DFT results

The etch step (*Ge)(*GeH)2GeI + HI(g) → (*GeH)2GeI2 + *GeH (HI breaking the Ge-Ge back bond) on Ge(110), with one H on each top Ge atom (1.36 nm² cell) was studied in rev-vdW-DF2//r2SCAN+rVV10 (remark: not checked against measurements; other bonds change too), where its product energy relative to the separated reactants equals -0.30 eV. Within r2SCAN+rVV10//rev-vdW-DF2, the reaction Hf(CH3NCH2)(N(CH3)2)3* → Hf(N(CH3)2)3* + CH3NCH2* on Si-terminated HfSi(210) (axes b < c < a) (remark: this method puts whole depositions too far uphill) is found to have a ΔE of reaction with adsorbates at infinite separation of -0.04 eV. Within RPBE//rev-vdW-DF2, the reaction Ni(iPr-amd)2* → Ni(iPr-amd)* + iPr-amd* on Ni/Si-terminated NiSi(010) (axes b < a < c) (iPr-amd: N,N'-diisopropylacetamidinate) (remark: this method puts whole depositions too far uphill; the surface itself rearranges; may include a sideways shift of the top layer, which this method favours) is found to have a ΔE of reaction with adsorbates at infinite separation of -2.90 eV. Within r2SCAN+rVV10//rev-vdW-DF2, the surface reaction NH_ads + O_ads → OH_ads + N_ads on Ir(100) (remark: not checked against measurements) is found to have a ΔE of reaction with adsorbates at infinite separation of 0.25 eV. Within r2SCAN+rVV10, the etch step *Al + *OH + HF(g) + HF(g) → *Al-F + HF(g) + H2O(g) (HF turning OH into H2O, with a second HF as the proton's relay) on hydroxylated α-Al2O3(1-102) slab with a terminal OH density of 4.1 nm⁻² and a bridging OH density of 4.1 nm⁻² (simulation cell of 1.22 nm²) (remark: not checked against measurements) is found to have a ΣE(isolated products) − ΣE(isolated reactants) of -0.56 eV, an energy of reaction from infinitely separated reactants to surface-bound products prior to desorption of -3.59 eV and an energy to remove the two co-adsorbed product molecules to the gas phase of 3.03 eV. the reaction hfac* → CHC(CF3)O* + CF3CO* on Rh(100) (hfac: hexafluoroacetylacetonate) was studied in rev-vdW-DF2 (remark: not checked against measurements), where its ΔE of reaction with adsorbates at infinite separation equals -0.51 eV. The etch step (*C)3Si• + ClF3(g) → (*C)3SiF + ClF2(g) (the dangling bond taking F from ClF3) on hydrogen-terminated 4H-SiC(0001) with one Si-H bond per top-layer Si atom (simulation cell of 0.98 nm²) was studied in rev-vdW-DF2//r2SCAN+rVV10 (remark: not checked against measurements; a state is metallic, and so sensitive to the k-mesh; on the hexagonally stacked one of this polytype's two terraces), where its energy of reaction from infinitely separated reactants to surface-bound products prior to desorption equals -4.75 eV. Within r2SCAN+rVV10//rev-vdW-DF2, NH3* + F* → NH2* + HF* on Mo/Si-terminated tetragonal MoSi2(110) (remark: not checked against measurements) is found to have a ΔE of reaction with adsorbates at infinite separation of 1.00 eV. Within r2SCAN+rVV10, the reaction AsH3(g) → AsH2* + H* (dissociative adsorption; AsH2 goes to the As atom and H to the Si atom) at the two atoms of one dimer (bare Si and bare As) on clean (001) surface of silicon with 2×1 periodicity (A = 2.36 nm² per surface cell) (remark: not checked against measurements) is found to have a reaction energy from separated reactants to product of -1.36 eV. The reaction GeH2C4H9* → GeH3* + CH2C(CH3)2(g) (β-hydride elimination; the group's β H atom goes to the Ge atom that bore the alkyl) at the two atoms of one dimer (Ge-GeH2C4H9 and Ge-H) on otherwise H-covered Si(001)-2×1, with its top layer of Ge (2.36 nm² cell) was studied in RPBE//r2SCAN+rVV10 (remark: not checked against measurements), where its ΔE_rxn (to separated products) equals 0.74 eV, its reaction energy excluding product desorption equals 0.81 eV and its energy cost of releasing the product molecule from the surface into the gas phase equals -0.07 eV. Within ωB97M-V//r2SCAN+rVV10, the ligand transfer F* + Ga(CH3)3 → CH3* + GaF(CH3)2, which hands CH3 to a top La atom (originally bonded to 9 F) on LaF3 surface with (0001) orientation (surface area of 1.33 nm² per cell) (remark: not checked against measurements; the ligand ends on another atom) is found to have an energy change of reaction, separated reactants to products after desorption of 1.66 eV and a reaction energy of the product desorption step of 1.01 eV. Within r2SCAN+rVV10, the reaction Si-O + H2 → Si-H + H-O of one molecule with one Si-O bond in amorphous Al2SiO5 (at one 1.57 Å bond picked for a low transition state, with the attacked Si bonded to 4 O, and the leaving O to 1 Si and 1 Al at an angle of 147° to the bond) (remark: this method missed its lab check on reaction energies; a learned potential made the glass; the search is unsure in glasses with a metal; the attacked bond doesn't fully break) is found to have a ΔE_r with respect to the isolated gas molecule and the empty glass host (exothermic if < 0) of 0.87 eV. Within RPBE//rev-vdW-DF2, the elementary step cyclo[CCHCHCHCH]* → cyclo[CCCHCHCH]* + H* on the Hf/N-terminated HfN(100) surface (remark: not checked against measurements) is found to have a ΔE of reaction with adsorbates at infinite separation of 0.54 eV. Within RPBE//rev-vdW-DF2, acetylacetonate (acac*) → CH3C(O)CHC(CH2)O* + H* over Al-terminated Ni2Al3(10-11) (acac: acetylacetonate) (remark: not checked against measurements) is found to have a ΔE of reaction with adsorbates at infinite separation of -0.50 eV. the reaction Al(C2H5)2(acac)* → Al(C2H5)(acac)* + C2H5* on Al/Cu-terminated θ-CuAl2(101) (acac: acetylacetonate) was studied in rev-vdW-DF2 (remark: this method puts whole depositions too far uphill), where its ΔE of reaction with adsorbates at infinite separation equals -0.53 eV. Within optB88-vdW//rev-vdW-DF2, PF* → F* + P* on Al/Ru-terminated RuAl(110) (remark: not checked against measurements) is found to have a ΔE of reaction with adsorbates at infinite separation of -0.62 eV.